Simulation summary

[DFT-PBEsol] MgZrN2 (R-3m), at a pressure of 15 GPa: V/N = 10.6 A^3/atom
[hybrid DFT (HSE06)] Ti3C2As (P6_3/mmc): ΔHf = -1.05 eV/atom
[rev-vdW-DF2] Bi2In2S3O3 (P1) (remark: doubtful: it includes the strain energy of another functional's geometry): E_mix (ref. BiInO3 and BiInS3, both R-3) = 88.37 meV per atom
[hybrid DFT (HSE06)] CaTiF6 (Fm-3m): calculated minimum direct band gap = 7.065 eV
[DFT (LDA)] InSe (C2/m): V/N = 27.7 A^3/atom
[PBE0] Na2Ba2BiSb (P-4m2): V/N = 42.2 A^3/atom
[DFT (LDA)] Ti2NSb (P63/mmc): electronic density of states near the Fermi level (within about 0.2 eV) = 0.490 states/eV per atom
[MACE-MPA-0 (machine-learned potential)] ordered MnHgSe0.5Te1.5 (P3m1) (remark: not the ground state; without LO-TO splitting): ω_max(Γ) = 172 cm-1
[HSE06+BSE] monoclinic AlNbO4 (C2/m), -1.5% uniaxial strain along [010]: EB of the lowest-lying direct exciton = 1.071 eV, optical gap (lowest bright exciton) = 4.473 eV, BSE refractive index at 589 nm = 2.081
[SOGGA] Ru6Ge2Si (P-6): ΔHf = -0.11 eV/atom
[DFT-PBEsol] CaMgZn (I4mm): bulk resistivity at room temperature = 15.4 micro-ohm cm
[DFT (r2SCAN)] Hf4AuSiC2 (P-6m2): phonon contribution to the basal-plane electrical resistivity at 300 K = 33.61 micro-ohm cm, c-axis electron-phonon resistivity at 300 K = 107.1 micro-ohm cm, λe-ph = 0.501, electron MFP at 300 K = 4.888 nm
[DFT-PBEsol] D022 NbAl3: electronic density of states near the Fermi level (within about 0.4 eV) = 0.179 states/eV per atom
[DFT-PBEsol] Ru4NiPd3Si4 (I-42m): V/N = 13.4 A^3/atom
[DFT (LDA)] WCu5 (R32), fixed WPt5 cell: spin polarization near the Fermi level = 11.32 %, maximum site-projected spin moment = 0.493 μ_B
[hybrid DFT (HSE06)] WSnO4 (Pnna), +1.5% biaxial strain in the (100) plane: energy difference ΔE with respect to the unstrained lattice = 3.394 meV per atom, avg. in-plane stress (+ = tension) = 2.599 GPa